[DFT (LDA)] natroxalate (CNaO2), (001) surface, 20.8 Å slab (remark: doubtful: it includes the strain energy of another functional's geometry): surface energy = 1.9 J/m²